formula; space group; case; theory; remark; result
IrIn2; C2/m; +1.5% (001) biaxial strain; r2SCAN; -; lowest zone-centre optic mode frequency (negative when imaginary) 86.04 cm-1
YCoBN; P4/nmm; -; MACE-MPA-0 (machine-learned potential); -; lowest zone-centre optic mode frequency (negative when imaginary) 143.7 cm-1
K2ThBr6; P-31m; -1% uniaxial strain along [11-20]; rVV10; -; lowest zone-centre optic mode frequency (negative when imaginary) -25.44 cm-1
FeGaSi; F-43m; with the lattice vectors of FeGaGe; HSE06; doubtful: the cells may be in different spin or electronic states, so their differences needn't come from the stated change; lowest zone-centre optic mode frequency (negative when imaginary) 215.3 cm-1
Ga2AlAsTe3; Cm; -; PBEsol; -; lowest zone-centre optic mode frequency (negative when imaginary) 29.68 cm-1
K3Au2I; P4/mmm; -; PBEsol; -; lowest zone-centre optic mode frequency (negative when imaginary) 25.66 cm-1
RhPt5; C2/m; under uniaxial strain of +3.6% in the [100] direction; SevenNet-0 (machine-learned potential); -; lowest zone-centre optic mode frequency (negative when imaginary) 40.98 cm-1
Mg3MoP4; Pmn21; under uniaxial strain of +0.5% in the [100] direction; r2SCAN; -; lowest zone-centre optic mode frequency (negative when imaginary) 63.14 cm-1
Y4As3Sb; Cmmm; -; PBEsol; -; lowest zone-centre optic mode frequency (negative when imaginary) 84.10 cm-1
MgHg2ZnTe4; P-4m2; -; PET-OMat-S (machine-learned potential); -; lowest zone-centre optic mode frequency (negative when imaginary) 23.79 cm-1
TiNbMoAl; P4mm; [001]–[110] shear strain: +5.4%; r2SCAN; -; lowest zone-centre optic mode frequency (negative when imaginary) 156.0 cm-1
YCuSTe; R-3m; -; r2SCAN+D3(BJ); -; "lowest zone-centre optic mode frequency (negative when imaginary) 12.93 cm-1; ε∞ (isotropic average) 9.287; directionally averaged long-wavelength refractive index 3.047"
B2NP; P3m1; +3% biaxial strain in the (10-10) plane; HSE06; -; lowest zone-centre optic mode frequency (negative when imaginary) 299.6 cm-1
HfPt8; I4/mmm; -; GFN1-xTB (tight binding); -; lowest zone-centre optic mode frequency (negative when imaginary) 61.28 cm-1
MgScZnNi; F-43m; -; HSE06; -; lowest zone-centre optic mode frequency (negative when imaginary) 88.90 cm-1
WRu3Cu2; P4/mmm; -; PBEsol; -; lowest zone-centre optic mode frequency (negative when imaginary) 93.30 cm-1